Compound & Symmetry & Case & Method & Remark & Result \\
\hline
Au & Fm-3m & +3% uniaxial strain along [001], other dimensions held & PBEsol & - & resistivity times mean free path, ρλ (in the basal plane) 8.554 10⁻¹⁶ Ω m²; resistivity times mean free path, ρλ (along c) 8.465 10⁻¹⁶ Ω m²; energy relative to the unstrained cell 7.512 meV/atom; uniaxial stress, positive in tension 5.070 GPa \\
Mo$_2$C & R-3m, #166 & - & r²SCAN & - & density of states within about 0.2 eV of the Fermi level 0.520 states/eV per atom; mean Fermi velocity 5.584 10⁵ m/s; Drude plasma energy (mean over directions) 6.125 eV; Drude plasma energy (in the basal plane) 6.521 eV; Drude plasma energy (along c) 5.243 eV; resistivity times mean free path, ρλ (mean over directions) 8.210 10⁻¹⁶ Ω m² \\
TiSn3Se8 & P2/m & - & LDA & - & theoretical band gap 0.00 eV \\
Y$_2$RhGa$_3$ & Cm, #8 & - & LDA & doubtful: it includes the strain energy of another functional's geometry & energy of formation -0.82 eV per atom \\
Cu$_2$CaGeSe$_4$ & I-42m, #121 & - & PBEsol & - & energy of formation -0.60 eV per atom \\
Sc$_2$Co$_3$Ga & R-3m, #166 & at 2.5 GPa & r²SCAN & - & density of states within about 0.2 eV of the Fermi level 1.112 states/eV per atom \\
Zn5STe4 & R3m & - & HSE06 & - & lattice constant a 4.252 Å; lattice constant c 52.00 Å; density 5.319 g/cm³; mean distance to the nearest neighbour 2.563 Å \\
CTe$_2$ & Pa-3, #205 & at 6 GPa & r²SCAN+D3(BJ) & without LO-TO splitting & top optical phonon 1100 cm⁻¹ \\
Mg$_2$Be$_3$S$_4$Se & Imm2, #44 & - & PET-MAD-S 1.6 (machine-learned potential) & - & bulk modulus 74 GPa \\
ZnScGaSe$_2$STe & P1, #1 & - & PBEsol & - & volume 26.4 Å³ per atom \\
Na2CdOTe & P4/mmm & - & r²SCAN & - & lattice constant a 4.642 Å; density 5.183 g/cm³; mean distance to the nearest neighbour 2.472 Å \\
SrAuLiSi$_2$ & I-4m2, #119 & - & PET-OMAD-S (machine-learned potential) & - & elastic constant C44 60.97 GPa; Poisson's ratio (Hill average) 0.219; longitudinal speed of sound in a polycrystal 4.644 km/s; transverse speed of sound in a polycrystal 2.785 km/s; elastic Debye temperature 344.6 K \\
TiTeSe & Cm, #8 & - & LDA & - & density of states within about 0.4 eV of the Fermi level 0.480 states/eV per atom; highest zone-centre vibration of the computed cell 297.1 cm⁻¹ \\
BAl$_4$Sb$_5$ & I-4, #82 & - & LDA & doubtful & mean electron mass 0.31 electron masses \\
CuTi$_2$B$_2$ & P4/mbm & - & SevenNet-0 (machine-learned potential) & - & energy of formation -0.62 eV per atom \\
Na2Cu2SnTe4 & C2/m & - & PBEsol & - & energy of formation -0.38 eV per atom \\